DFT results

rev-vdW-DF2 predicts that an ordered monolayer of the alcohol C10H5F17O (R-OH → RO* + ½ H2, R = 1H,1H,2H,2H-perfluorodecyl) on clean Rh(111) single-crystal surface (grafting density 2.68 molecules/nm², 1 per simulation cell) (remark: this kind of calculation missed its lab check; such changes were mostly too negative) has a work-function modification Δϕ due to the coating of -0.70 eV.

optB88-vdW on rev-vdW-DF2 geometries predicts that an ordered monolayer of the aminosilane C10H16F9NSi (O-H* + R-SiMe2(NMe2) → O-SiMe2R* + HNMe2, R = 1H,1H,2H,2H-perfluorohexyl) on (0001)-oriented β-Si$_3$N$_4$ functionalized with OH (6.0 nm⁻²) and NH (6.0 nm⁻²) (grafting density 2 molecules/nm², 1 per simulation cell) (remark: this kind of calculation missed its lab check; such changes were mostly too negative) has a ΔΦ (vacuum level shift, no band bending) of -0.39 eV.

optB88-vdW on rev-vdW-DF2 geometries predicts that an ordered monolayer of the carboxylic acid C7H5F9O2 (R-COOH → RCOO* + ½ H2, R = 1H,1H,2H,2H-perfluorohexyl) on pristine (110) face of NiAl (grafting density 2.89 molecules/nm², 1 per simulation cell) (remark: this kind of calculation missed its lab check; such changes were mostly too negative; noisy by about 0.05 eV) has a work-function modification Δϕ due to the coating of 0.12 eV.

optB88-vdW on rev-vdW-DF2 geometries predicts that an ordered monolayer of the thiol C11H22S (R-SH → RS* + ½ H2, R = undec-10-enyl) on clean Au(111) single-crystal surface (grafting density 3.92 molecules/nm², 2 per simulation cell) (remark: this kind of calculation missed its lab check; without the metal adatoms that real thiolates bind; such changes were mostly too negative; noisy by about 0.05 eV; without the herringbone reconstruction) has a work-function modification Δϕ due to the coating of -1.20 eV.

rev-vdW-DF2 predicts that an ordered monolayer of the sulfonic acid C4H10O3S (R-SO3H → RSO3* + ½ H2, R = butyl) on clean Ag(111) single-crystal surface (grafting density 3.97 molecules/nm², 2 per simulation cell) (remark: this kind of calculation missed its lab check; such changes were mostly too negative) has a work-function modification Δϕ due to the coating of -0.01 eV.

r2SCAN+rVV10 on rev-vdW-DF2 geometries predicts that an ordered monolayer of the thiol C11H24S (R-SH → RS* + ½ H2, R = undecyl) on clean Ir(111) single-crystal surface (grafting density 4.49 molecules/nm², 2 per simulation cell) (remark: this kind of calculation missed its lab check; such changes were mostly too negative) has a work-function modification Δϕ due to the coating of -2.07 eV.

rev-vdW-DF2 gives an ordered monolayer of the thiol C2H6S (R-SH → RS* + H*, R = ethyl, H* on a surface anion) on pristine (10$\bar{1}$0) face of GaN (grafting density 3.04 molecules/nm², 1 per simulation cell) (remark: this kind of calculation missed its lab check; such changes were mostly too negative) a ΔΦ (vacuum level shift, no band bending) of -0.34 eV.

rev-vdW-DF2 gives an ordered monolayer of the carboxylic acid C11H5F17O2 (R-COOH → RCOO* + ½ H2, R = 1H,1H,2H,2H-perfluorodecyl) on bare θ-TaN(0001), ending in Ta (grafting density 3.84 molecules/nm², 2 per simulation cell) (remark: this kind of calculation missed its lab check; such changes were mostly too negative; a carboxylate has bent over, and binds through its carbon too) a work-function modification Δϕ due to the coating of -0.55 eV.

BEEF-vdW on rev-vdW-DF2 geometries predicts that an ordered monolayer of the phosphonic acid C18H39O3P (R-PO(OH)2 → RPO3* + H2, R = octadecyl) on clean Ta(110) single-crystal surface (grafting density 5.21 molecules/nm², 2 per simulation cell) (remark: this kind of calculation missed its lab check; such changes were mostly too negative) has a work-function modification Δϕ due to the coating of -2.84 eV.

BEEF-vdW on rev-vdW-DF2 geometries gives an ordered monolayer of the alkyne C20H38 (R-C≡CH → RCC* + ½ H2, R = octadecyl) on bare RuAl(110) (3.99 molecules per nm², 1 per cell) (remark: this kind of calculation missed its lab check; r2SCAN+rVV10's magnetism here may be an artefact; such changes were mostly too negative) a work-function modification Δϕ due to the coating of -0.64 eV.

r2SCAN+rVV10 on rev-vdW-DF2 geometries gives an ordered monolayer of the amine C12H27N (R-NH2 → RNH2*, R = dodecyl) on bare Pd(111) (3.81 molecules per nm², 1 per cell) (remark: this kind of calculation missed its lab check; r2SCAN+rVV10's magnetism here may be an artefact; such changes were mostly too negative) a work-function modification Δϕ due to the coating of -2.75 eV.

r2SCAN+rVV10 on rev-vdW-DF2 geometries gives an ordered monolayer of the phosphonic acid C12H27O3P (R-PO(OH)2 → RPO3H* + ½ H2, R = dodecyl) on clean Ru(10$\bar{1}$0) single-crystal surface (grafting density 4.36 molecules/nm², 1 per simulation cell) (remark: this kind of calculation missed its lab check; such changes were mostly too negative) a work-function modification Δϕ due to the coating of -1.47 eV.

rev-vdW-DF2 predicts that an ordered monolayer of the alcohol C10H5F17O (R-OH → RO* + ½ H2, R = 1H,1H,2H,2H-perfluorodecyl) on clean Ni(111) single-crystal surface (grafting density 3.21 molecules/nm², 1 per simulation cell) (remark: this kind of calculation missed its lab check; such changes were mostly too negative) has a work-function modification Δϕ due to the coating of -0.54 eV.

BEEF-vdW on rev-vdW-DF2 geometries gives an ordered monolayer of the carboxylic acid C12H24O2 (R-COOH → RCOO* + H*, R = undecyl, H* on a surface anion) on pristine (10$\bar{1}$0) face of AlN (grafting density 3.24 molecules/nm², 1 per simulation cell) (remark: this kind of calculation missed its lab check; such changes were mostly too negative) a ΔΦ (vacuum level shift, no band bending) of -1.38 eV.

r2SCAN+rVV10 on rev-vdW-DF2 geometries gives an ordered monolayer of the alcohol C8H18O (R-OH → RO* + H*, R = octyl, H* on a surface anion) on pristine (110) face of RuO$_2$ (grafting density 2.55 molecules/nm², 1 per simulation cell) (remark: this kind of calculation missed its lab check; r2SCAN+rVV10's magnetism here may be an artefact; such changes were mostly too negative; without spin, though the layer may be magnetic) a work-function modification Δϕ due to the coating of -0.85 eV.

BEEF-vdW on rev-vdW-DF2 geometries gives an ordered monolayer of the amine C10H6F17N (R-NH2 → RNH2*, R = 1H,1H,2H,2H-perfluorodecyl) on clean Cu(110) single-crystal surface (grafting density 3.72 molecules/nm², 2 per simulation cell) (remark: this kind of calculation missed its lab check; such changes were mostly too negative; a thicker slab binds a little more weakly) a work-function modification Δϕ due to the coating of -1.05 eV.

r2SCAN+rVV10 on rev-vdW-DF2 geometries gives an ordered monolayer of the phosphonic acid C8H19O3P (R-PO(OH)2 → RPO3H* + ½ H2, R = octyl) on clean Al(111) single-crystal surface (grafting density 3.63 molecules/nm², 1 per simulation cell) (remark: this kind of calculation missed its lab check; such changes were mostly too negative; a thicker slab binds a little more weakly) a work-function modification Δϕ due to the coating of -1.81 eV.

BEEF-vdW on rev-vdW-DF2 geometries predicts that an ordered monolayer of the thiol C11H24S (R-SH → RS* + H*, R = undecyl, H* on a surface anion) on bare rutile SnO2(110) (2.33 molecules per nm², 1 per cell) (remark: this kind of calculation missed its lab check; sensitive to the slab's thickness; such changes were mostly too negative) has a ΔΦ (vacuum level shift, no band bending) of -1.10 eV.

r2SCAN+rVV10 on rev-vdW-DF2 geometries gives an ordered monolayer of the thiol C8H18S (R-SH → RS* + H*, R = octyl, H* on a surface anion) on bare hexagonal La2O3(0001) (3.74 molecules per nm², 2 per cell) (remark: this kind of calculation missed its lab check; such changes were mostly too negative; includes a rearrangement of the surface) a ΔΦ (vacuum level shift, no band bending) of -0.38 eV.

r2SCAN+rVV10 on rev-vdW-DF2 geometries predicts that an ordered monolayer of the phosphonic acid C10H6F17O3P (R-PO(OH)2 → RPO3H* + ½ H2, R = 1H,1H,2H,2H-perfluorodecyl) on clean Co(0001) single-crystal surface (grafting density 3.81 molecules/nm², 2 per simulation cell) (remark: this kind of calculation missed its lab check; such changes were mostly too negative) has a work-function modification Δϕ due to the coating of -0.08 eV.

optB88-vdW on rev-vdW-DF2 geometries gives an ordered monolayer of the alcohol C18H38O (R-OH → RO* + H*, R = octadecyl, H* on a surface anion) on clean rutile TiO$_2$ (110) surface (grafting density 3.49 molecules/nm², 2 per simulation cell) (remark: this kind of calculation missed its lab check; sensitive to the slab's thickness; such changes were mostly too negative; protons moved, so the layer isn't quite the equation's product) a ΔΦ (vacuum level shift, no band bending) of -1.69 eV.

BEEF-vdW on rev-vdW-DF2 geometries predicts that an ordered monolayer of the aminosilane C22H49NSi (O-H* + R-SiMe2(NMe2) → O-SiMe2R* + HNMe2, R = octadecyl) on hydroxylated monoclinic ZrO$_2$($\bar{1}$11) with 4.5 bridging OH per nm² (grafting density 2.25 molecules/nm², 1 per simulation cell) (remark: this kind of calculation missed its lab check; such changes were mostly too negative; includes a rearrangement of the surface) has a ΔΦ (vacuum level shift, no band bending) of 0.15 eV.

rev-vdW-DF2 predicts that an ordered monolayer of the phosphonic acid C12H27O3P (R-PO(OH)2 → RPO3H* + ½ H2, R = dodecyl) on pristine (100) face of ZrN (grafting density 3.82 molecules/nm², 2 per simulation cell) (remark: this kind of calculation missed its lab check; such changes were mostly too negative) has a work-function modification Δϕ due to the coating of 0.24 eV.

rev-vdW-DF2 predicts that an ordered monolayer of the alkyne C10H18 (C-H* + R-C≡CH → C-CH=CHR*, R = octyl) on H-passivated diamond(111) surface, with every outermost C atom capped by one H (grafting density 4.56 molecules/nm², 1 per simulation cell) (remark: this kind of calculation missed its lab check; such changes were mostly too negative) has a ΔΦ (vacuum level shift, no band bending) of -0.50 eV.

BEEF-vdW on rev-vdW-DF2 geometries gives an ordered monolayer of the aminosilane C15H36N2Si (O-H* + R-SiMe2(NMe2) → O-SiMe2R* + HNMe2, R = 11-aminoundecyl) on 4H-polytype SiC(0001) with every topmost Si atom bearing one OH (grafting density 2.04 molecules/nm², 1 per simulation cell) (remark: this kind of calculation missed its lab check; on the hexagonally stacked one of this polytype's two terraces; such changes were mostly too negative; the uncoated slab has two close forms, which differ in work function) a ΔΦ (vacuum level shift, no band bending) of -0.20 eV.

optB88-vdW on rev-vdW-DF2 geometries predicts that an ordered monolayer of C6H6O (R-OH → RO* + H*, R = phenyl, H* on a surface anion) on bare tetragonal SrTiO3(001), SrO-ended (grafting density 3.3 molecules/nm², 1 per simulation cell) (remark: this kind of calculation missed its lab check; such changes were mostly too negative) has a ΔΦ (vacuum level shift, no band bending) of 2.14 eV.

BEEF-vdW on rev-vdW-DF2 geometries gives an ordered monolayer of the amine C10H6F17N (R-NH2 → RNH2*, R = 1H,1H,2H,2H-perfluorodecyl) on bare Ti(0001) (2.25 molecules per nm², 1 per cell) (remark: this kind of calculation missed its lab check; r2SCAN+rVV10's magnetism here may be an artefact; such changes were mostly too negative; without spin, though the layer may be magnetic) a work-function modification Δϕ due to the coating of -0.96 eV.

BEEF-vdW on rev-vdW-DF2 geometries predicts that an ordered monolayer of the carboxylic acid C9H18O2 (R-COOH → RCOO* + ½ H2, R = octyl) on pristine (100) face of TiC (grafting density 4.29 molecules/nm², 2 per simulation cell) (remark: this kind of calculation missed its lab check; such changes were mostly too negative) has a work-function modification Δϕ due to the coating of -0.34 eV.

BEEF-vdW on rev-vdW-DF2 geometries gives an ordered monolayer of the amine C4H11N (R-NH2 → RNH2*, R = butyl) on clean rutile GeO$_2$ (110) surface (grafting density 3.74 molecules/nm², 2 per simulation cell) (remark: this kind of calculation missed its lab check; sensitive to the slab's thickness; such changes were mostly too negative) a ΔΦ (vacuum level shift, no band bending) of -3.24 eV.

rev-vdW-DF2 gives an ordered monolayer of the carboxylic acid C7H5F9O2 (R-COOH → RCOO* + H*, R = 1H,1H,2H,2H-perfluorohexyl, H* on a surface anion) on bare wurtzite ZnO(10-10) (2.39 molecules per nm², 2 per cell) (remark: this kind of calculation missed its lab check; such changes were mostly too negative) a ΔΦ (vacuum level shift, no band bending) of 0.33 eV.

optB88-vdW on rev-vdW-DF2 geometries predicts that an ordered monolayer of the thiol C18H38S (R-SH → RS* + ½ H2, R = octadecyl) on bare Re(0001) (3.81 molecules per nm², 1 per cell) (remark: this kind of calculation missed its lab check; such changes were mostly too negative; noisy by about 0.05 eV) has a work-function modification Δϕ due to the coating of -1.84 eV.

optB88-vdW on rev-vdW-DF2 geometries gives an ordered monolayer of the thiol C10H5F17S (R-SH → RS* + H*, R = 1H,1H,2H,2H-perfluorodecyl, H* on a surface anion) on pristine (100) face of MgO (grafting density 2.84 molecules/nm², 1 per simulation cell) (remark: this kind of calculation missed its lab check; such changes were mostly too negative; protons moved, so the layer isn't quite the equation's product) a ΔΦ (vacuum level shift, no band bending) of -0.18 eV.